First-principles data

At the SevenNet-l3i5 (machine-learned potential) level, cubic Ag₄SO in P4̄3m, cubic shows an alloy formation enthalpy from the Pn3̄m parent compounds Ag₂O and Ag₂S of 45.72 meV per atom.